Computed values

compound, space group, system, functional, mean radial shift ⟨Δr⟩ of the defect's first neighbours (negative if inward) [Å], maximum atomic displacement in the host lattice [Å]
CsRbZrCl6, F-43m, "neutral Rb vacancy, 36-atom cell", DFT-PBE, 0.095, 0.097